Calculated properties

amorphous SiO₂ with 1.4 free OH per nm², ligand transfer O* + BF3 → O-BF2* + F*, which hands F to a top Si atom (originally bonded to 4 O), lateral cell area of 1.45 nm² by transition-state theory on r2SCAN+rVV10 (remark: not checked against measurements; one patch of a glass that a learned potential made; the site is in a strained three-membered ring; the surface is metastable, as it has a lower form) → log10 of the rate per empty site in s⁻¹ for gas-phase reactant at 1 Torr crossing the barrier at 150 °C 3.4, log10 of the rate per empty site in s⁻¹ for gas-phase reactant at 1 Torr crossing the barrier at 250 °C 2.9, log10 of the rate per empty site in s⁻¹ for gas-phase reactant at 1 Torr crossing the barrier at 350 °C 2.7, log10 of the first-order rate constant in s⁻¹ for reaction of the adsorbed reactant at 150 °C 8.3, log10 of the first-order rate constant in s⁻¹ for reaction of the adsorbed reactant at 250 °C 9.0, log10 of the first-order rate constant in s⁻¹ for reaction of the adsorbed reactant at 350 °C 9.5
I-terminated Ge(100)-(2×1) (one I per dimer atom), etch step (*Ge)2(*GeI)GeI + H2O(g) → (*Ge)2(*GeI)Ge(OH) + HI(g) (H2O replacing I), periodic slab with a lateral area of 1.28 nm² by transition-state theory on HSE06-D3(BJ)//r2SCAN+rVV10 (remark: r2SCAN+rVV10 missed its lab check on barriers) → log10 reaction rate (s⁻¹ per free site, from gas, 1 Torr, 25 °C) -14.3, log10 reaction rate (s⁻¹ per free site, from gas, 1 Torr, 250 °C) -7.5, log10 reaction rate (s⁻¹ per free site, from gas, 1 Torr, 600 °C) -3.8, base-10 logarithm of the first-order rate constant in s⁻¹ for reaction of the adsorbed reactant at 25 °C -8.3, base-10 logarithm of the first-order rate constant in s⁻¹ for reaction of the adsorbed reactant at 250 °C 0.3, base-10 logarithm of the first-order rate constant in s⁻¹ for reaction of the adsorbed reactant at 600 °C 4.8
Si(110), with one H on each top Si atom, etch step (*Si)(*SiH)Si(OH)2 + H2O(g) → (*SiH)Si(OH)3 + *SiH (H2O breaking the Si-Si back bond; once the site has reacted with 1 H2O), 1.25 nm² cell by transition-state theory on HSE06-D3(BJ)//r2SCAN+rVV10 with a ωB97M-V cluster correction (remark: r2SCAN+rVV10 missed its lab check on barriers) → log10 reaction rate (s⁻¹ per free site, from gas, 1 Torr, 25 °C) -9.7, log10 reaction rate (s⁻¹ per free site, from gas, 1 Torr, 250 °C) -4.3, log10 reaction rate (s⁻¹ per free site, from gas, 1 Torr, 600 °C) -1.3, base-10 logarithm of the first-order rate constant in s⁻¹ for reaction of the adsorbed reactant at 25 °C -6.1, base-10 logarithm of the first-order rate constant in s⁻¹ for reaction of the adsorbed reactant at 250 °C 2.0, base-10 logarithm of the first-order rate constant in s⁻¹ for reaction of the adsorbed reactant at 600 °C 6.4
β-Si₃N₄(0001) surface with 6.0 NH₂/nm² and 6.0 NH/nm², reaction N-WCl4* + N2H4 → N-WCl3(NHNH2)* + HCl (co-reactant's ligand exchange; following N-H* + WCl5 → N-WCl4* + HCl; the grafted W is bonded to one N of the surface; one surface proton has also moved), 1.50 nm² slab cell by transition-state theory on ωB97M-V//r2SCAN+rVV10 (remark: r2SCAN+rVV10 missed its lab check on barriers; a lower path may exist; the products lie above the transition state) → base-10 logarithm of the per-site rate (s⁻¹, per free site) of barrier crossing from the gas at 1 Torr and 200 °C 0.8, base-10 logarithm of the per-site rate (s⁻¹, per free site) of barrier crossing from the gas at 1 Torr and 300 °C 1.0, base-10 logarithm of the per-site rate (s⁻¹, per free site) of barrier crossing from the gas at 1 Torr and 400 °C 1.2, log₁₀ of the first-order rate constant for reaction from the adsorbed state, in s⁻¹, at 100 °C -1.4, log₁₀ of the first-order rate constant for reaction from the adsorbed state, in s⁻¹, at 200 °C 1.7, log₁₀ of the first-order rate constant for reaction from the adsorbed state, in s⁻¹, at 300 °C 3.8